1. rearranged form of α-cristobalite SiO2(101) with NH2, recoil ejection of NH2 from the surface, kick along the outward normal to the group NH2 as a whole, which has 1 N-Si bond to the surface and whose N lies 0.89 Å below the highest atom, 1.63 nm² cell at 0 K, one trajectory after a recoil of 6.516 eV: r2SCAN molecular dynamics PE gain (t = 6.23 fs) 1.67 eV, PE gain (t = 14.63 fs) 3.52 eV, PE gain (t = 24.56 fs) 4.62 eV, PE gain (t = 39.56 fs) 5.22 eV, PE gain (t = 58.04 fs) 5.52 eV
2. clean Pt(111), one impact of a neutral 14.3 eV Xe atom, incident at 45° from the normal, on a line that passes 1.34 Å from Pt at the top and 1.03 Å from Pt at the top, slab at 0 K, depths below the host's highest atom, negative above it: r2SCAN molecular dynamics (remark: one trajectory, not a mean) PE gain (t = 1.3 fs) -0.06 eV, PE gain (t = 16.5 fs) -0.10 eV, PE gain (t = 30.6 fs) -0.13 eV, PE gain (t = 44.7 fs) -0.04 eV, PE gain (t = 59 fs) 0.40 eV, PE gain (t = 73.6 fs) 1.50 eV
3. clean W(110), one impact of a neutral 50 eV Ar atom, incident along the normal, aimed at a point 0.1 Å from the highest W atom, on a line that passes 0.10 Å from W at the top and 1.48 Å from W 2.1 Å below the top, slab at 0 K, depths below the host's highest atom, negative above it: r2SCAN molecular dynamics (remark: one trajectory, not a mean) PE gain (t = 27.1 fs) 8.79 eV, PE gain (t = 33.6 fs) 3.77 eV, PE gain (t = 39.7 fs) 7.56 eV, PE gain (t = 45.8 fs) 11.70 eV, PE gain (t = 51.8 fs) 13.09 eV, PE gain (t = 97.6 fs) 16.65 eV
4. bare monoclinic HfO2(-111), recoil ejection of Hf from the surface, kick along the outward normal to the Hf atom, which has 6 Hf-O bonds to the surface and lies 0.91 Å below the highest atom, 1.31 nm² cell at 0 K, one trajectory after a recoil of 17.38 eV: r2SCAN molecular dynamics PE gain (t = 13.65 fs) 2.00 eV, PE gain (t = 25.26 fs) 4.11 eV, PE gain (t = 41.1 fs) 6.55 eV, PE gain (t = 58.99 fs) 9.06 eV, PE gain (t = 78.66 fs) 10.49 eV, PE gain (t = 108.3 fs) 12.57 eV
5. Si(100)-(2×1), with one H on each dimer atom, one impact of a neutral 50 eV Ar atom, incident along the normal, on a line that passes 1.92 Å from Si 1.2 Å below the top and 0.14 Å from Si 2.5 Å below the top, slab at 0 K, depths below the host's highest atom, negative above it: r2SCAN molecular dynamics (remark: one trajectory, not a mean) PE gain (t = 27 fs) 21.67 eV, PE gain (t = 28.2 fs) 24.43 eV, PE gain (t = 122.5 fs) 20.31 eV, PE gain (t = 247.9 fs) 15.50 eV, PE gain (t = 373.3 fs) 14.32 eV, PE gain (t = 498.7 fs) 13.35 eV
6. β-Si3N4(0001) with 6.0 F and 6.0 NH per nm², recoil ejection of SiF from the surface, kick 25° from the outward normal at a random open azimuth to the group SiF as a whole, which has 3 Si-N bonds to the surface and whose Si lies 1.28 Å below the highest atom, 1.50 nm² cell at 0 K, one trajectory after a recoil of 21.89 eV: r2SCAN molecular dynamics PE gain (t = 6.69 fs) 3.36 eV, PE gain (t = 12.6 fs) 6.81 eV, PE gain (t = 21.06 fs) 10.02 eV, PE gain (t = 30.51 fs) 12.27 eV, PE gain (t = 41.41 fs) 13.02 eV, PE gain (t = 54.11 fs) 13.24 eV
7. clean Cu(111), one impact of a neutral 25 eV H atom, incident along the normal, aimed at a point 0.1 Å from the highest Cu atom, on a line that passes 0.10 Å from Cu at the top and 1.36 Å from Cu 2.1 Å below the top, slab at 0 K, depths below the host's highest atom, negative above it: r2SCAN molecular dynamics (remark: the pseudopotentials make the closest collision's repulsion too high; one trajectory, not a mean; leaves out the loss to the electrons, which may be larger) PE gain (t = 0.1 fs) -0.06 eV, PE gain (t = 1 fs) -1.05 eV, PE gain (t = 1.9 fs) -2.10 eV, PE gain (t = 2.8 fs) 3.89 eV, PE gain (t = 3.4 fs) 24.31 eV, PE gain (t = 4.4 fs) -0.06 eV
8. clean Al(100), recoil ejection of Al from the surface, kick 25° from the outward normal at a random open azimuth to the Al atom, which has 8 Al-Al bonds to the surface and is outermost, 1.27 nm² cell at 0 K, one trajectory after a recoil of 5.666 eV: r2SCAN molecular dynamics PE gain (t = 77.48 fs) 3.10 eV, PE gain (t = 95.29 fs) 3.51 eV, PE gain (t = 117.26 fs) 3.80 eV, PE gain (t = 145.65 fs) 3.98 eV